We ran MACE-MPA-0 (machine-learned potential) on Mg3Si2GeP6 (P31m, No. 157) and found that its cell volume per atom is 22.1 Å³ per atom.